orthorhombic InGaNSb [Pmn2₁]; MACE-MPA-0 (machine-learned potential); formation energy: 0.1 eV atom⁻¹